Calculated properties

epsilon-InSe [P-6m2] | rev-vdW-DF2 | lowest zone-centre optic mode frequency (negative when imaginary): 13.65 cm-1 | lattice thermal conductivity at room temperature, averaged over x, y and z: 5.964 W/(m·K) | κL (⊥ c, 300 K): 8.379 W/(m·K) | lattice contribution to the c-axis thermal conductivity at room temperature: 1.132 W/(m·K) | average lattice thermal conductivity of the isotopically pure crystal at room temperature: 6.069 W/(m·K) [experimental value: InSe (γ, R3m): thermal conductivity = 1.74 W/(m K) (along c), thermal conductivity = 8.5 W/(m K) (in the basal plane), thermal conductivity = 0.76 W/(m K) (along c)]
GaIr2Sc [Fm-3m], -2% biaxial strain parallel to (110) | SevenNet-l3i5 (machine-learned potential) | lowest zone-centre optic mode frequency (negative when imaginary): 105.8 cm-1